First-principles data

With Stillinger-Weber (force field), we obtain for Cd6SSe2Te3 (Pm) a bulk modulus of 48 GPa.

Calculations on CuPdSn6 (P-1) with DFT (PBEsol) (remark: without LO-TO splitting) yield a top optical phonon of 204 cm-1.

Calculations on Cs4RbCuSb2 (R-3m) with hybrid DFT (HSE06) yield a volume of 44.8 Å³/atom.

Calculations on L12 PdCu3 (Pm-3m) (-0.75% uniaxial strain along [110]) with DFT (PBEsol) (remark: doubtful: the k-mesh, or the interpolation on it, may be too coarse) yield a density of states within about 0.2 eV of the Fermi level of 0.380 states/eV per atom and a mean Fermi velocity of 6.914 10⁵ m/s.

Calculations on MnSe2Te4W2 (P3m1) with rVV10 (remark: not the ground state) yield a density of states within about 0.2 eV of the Fermi level of 0.372 states/eV per atom, a spin polarisation near the Fermi level of -11.38 % and a largest spin moment on one atom of 3.025 μB.

Calculations on BaP2Ti (R-3m) (lattice fixed to that of BaHfP2) with rev-vdW-DF2 yield a density of states within about 0.2 eV of the Fermi level of 0.262 states/eV per atom and a mean Fermi velocity of 4.525 10⁵ m/s.

Calculations on C3Ga2Hf5 (R-3m) (under biaxial strain of -1.6% in the (10-10) plane) with MACE-MPA-0 (machine-learned potential) yield a volume of 15.3 Å³/atom.

Calculations on InSe6TlZn3 (R3) with hybrid DFT (HSE06) yield a computed band gap of 1.41 eV.

Calculations on Ge3Se4 (C2/m) (+1.6% (010) biaxial strain, out-of-plane dimension fixed) with MACE-MPA-0 (machine-learned potential) yield an energy relative to the unstrained cell of 3.521 meV/atom and a mean in-plane stress, positive in tension of 1.415 GPa.

With r²SCAN+D3(BJ), we obtain for HfPt2Se6 (C2/m) a volume of 23.3 Å³/atom.

With DFT (LDA), we obtain for Rn (P63/mmc) a volume of 54.2 Å³/atom.

Calculations on CsCl-type cobalt monosilicide (Pm-3m) (uniaxially strained by +1.6% along [001], zero transverse strain) with WC yield a computed band gap of 0.00 eV.